Computed values

| Compound | Space group | Case | Method | Result |
|---|---|---|---|---|
| (11-20) Zn₄HgS₃Te₂ surface | R3m | 8.1 Å thick film | PBEsol+D3(BJ) | conduction band minimum below the vacuum level 3.71 eV |
| Zn₃MgO₄ | C2/m | Ni_Zn (site 2 of 2), dopant: Ni, 16.7% | DFT-PBEsol | total magnetization of the cell 2.016 μB; largest atomic spin magnetic moment 1.541 μB |
| (110) CoRb₃H₆ surface | Fm-3m | 11.9 Å thick film | DFT-HSE06 | theoretical band gap 2.86 eV |
| MgZrSb2 | P-3m1 | (10-10) surface, 10.6 Å film | DFT-HSE06 | theoretical band gap 0.00 eV |
| PbCdSeTe | R3m | neutral Te-on-Pb antisite, 28-atom cell | DFT (LDA) | theoretical maximum bandgap in the neighbourhood of the Fermi energy 0.712 eV; theoretical occupied-unoccupied gap 0.000 eV |
| Ag₂K₃F₇ | Ccce | v_F (q = 0) (site 2 of 3), 24 atoms per supercell | DFT-PBEsol | near-Fermi-level density of states (DOS, window half-width ≈ 0.4 eV) 0.259 states/eV per atom |
| ZnZr₂N | P6₃/mmc | B_N, dopant: B, 5.56% | DFT-r2SCAN | near-Fermi-level density of states (DOS, window half-width ≈ 0.4 eV) 0.482 states/eV per atom |
| (010) LiPoO₂Br surface | P2₁/m | 4.1 Å thick film | DFT-PBEsol | surface energy σ 0.37 J m-2 |
| roquesite (InCuS₂) | - | Gd_In, substituted fraction x = 1/8 | DFT-PBEsol | total magnetization of the cell 7 μB; largest atomic spin magnetic moment 6.860 μB |
| IrRh4Al5 | P4/mmm | neutral Al-on-Ir antisite, 40-atom cell | HSE12s | near-Fermi-level density of states (DOS, window half-width ≈ 0.4 eV) 0.233 states/eV per atom |
| La2AlSi | Pmc21 | (010) surface, 18.2 Å film | DFT (LDA) | near-Fermi-level density of states (DOS, window half-width ≈ 0.2 eV) 1.078 states/eV per atom |
| Sc6NiZn5 | Cmmm | (010) surface, 20.8 Å film | HISS | theoretical band gap 0.00 eV |